Q: What does r2SCAN meta-GGA give for a Pt$_\text{Hf}$ center in monoclinic ordered Hf$_{0.5}$Zr$_{0.5}$O$_2$ (Pc) (net spin 0 μB at charge -2 and 1 μB at charge -3, in a metastable form at charge -3) (remark: one charge is never the lowest (negative U); such energies were too low in their lab check)?
A: The vertical excitation energy from the defect level to the CBM, initial charge state -3 is 1.85 eV.

Q: What does HSE06 (relaxed in HSE06) + transition-state theory with r²SCAN prefactors give for interstitial H$_2$ in amorphous In-Zn-O (In:Zn = 1:5) (mean over sites beside voids) (remark: a learned potential made the glass; not checked against measurements)?
A: The log10 of the lowest-barrier hop rate per second, H$_2$ → H on metal + hydroxyl, charge 0, 100 °C is 6.4, the log10 of the lowest-barrier hop rate per second, H$_2$ → H on metal + hydroxyl, charge 0, 250 °C is 8.0 and the log10 of the lowest-barrier hop rate per second, H$_2$ → H on metal + hydroxyl, charge 0, 400 °C is 8.8.

Q: What does r2SCAN meta-GGA give for interstitial Fe in α-quartz SiO2 (P3221) (in its lowest form at each charge) (remark: not checked against measurements)?
A: The ΔV$_{rel}$ (q = +1, E$_F$ = E$_V$) is 11.7 Å³ and the relaxation volume of the defect with charge +1, electron chemical potential at the CBM is 26.7 Å³.

Q: What does r²SCAN+rVV10 give for an unsupported 5-cation-layer (111) slab cleaved from ferroelectric o-ZrO$_2$ (Pca21) (polar axis c, with 4 H2O taken up on each face and 1 × (H⁺ taken off on the positive face and H⁺ added on the negative face) per 46 Å² cell) (remark: not checked against measurements)?
A: The average bond distance in metal layer 1 counting from the positively polarised surface is 2.170 Å, the average bond distance in metal layer 2 counting from the positively polarised surface is 2.151 Å, the average bond distance in metal layer 3 counting from the positively polarised surface is 2.149 Å, the average bond distance in metal layer 4 counting from the positively polarised surface is 2.148 Å and the average bond distance in metal layer 5 counting from the positively polarised surface is 2.148 Å.

Task: estimate the HSE06 on r²SCAN geometries result for the (111) coherent twin boundary in cubic cadmium(II) telluride (CdTe) (F$\bar{4}$3m) (a rotation twin, under 3% tensile strain along the plane's normal, counting the work against that constant stress).
Answer: electron potential-energy step across the fault, towards the cation face 0.007 eV

Task: estimate the HSE06 hybrid DFT result for a Mg$_\text{i}$ center in 2H-molybdenum(IV) sulfide (with the pure elements as reservoirs) (remark: a lower state may be missing; not checked against measurements).
Answer: energy of defect formation with the Fermi level at the gap centre 0.03 eV, equilibrium charge state for a mid-gap Fermi level 2 e, E$_f$(q = +2, E$_F$ = E$_{VBM}$) -1.42 eV, E$_f$(q = +1, E$_F$ = E$_{VBM}$) -0.37 eV and E$_f$(q = 0, E$_F$ = E$_{VBM}$) 0.83 eV

Q: What does r²SCAN+rVV10//rev-vdW-DF2 give for SiCl$_3$N(C(CH$_3$)(NCH(CH$_3$)$_2$))(CH(CH$_3$)$_2$)* → iPr-amd* + SiCl$_3$* on the Co/Si-terminated CoSi(100) surface (iPr-amd: N,N'-diisopropylacetamidinate) (remark: the same calculation in rev-vdW-DF2 missed its lab check; only an estimate, as no saddle converged; the slab's lower magnetic state isn't used; further bonds break past the saddle)?
A: The E$_a$,app (from the gas-phase reactant) is -0.33 eV.

Q: What does RPBE//r²SCAN+rVV10 give for the reaction HfCp(OMe)3 → Hf(C5H5)(OMe)2* + OMe* (HfCp(OMe)3 = (cyclopentadienyl)trimethoxohafnium) on bare Cu(111) surface (0.88 nm² cell) (remark: not checked against measurements)?
A: The ΔE$_{rxn}$ (separated reactants → adsorbed products, surface annealed) is 1.66 eV.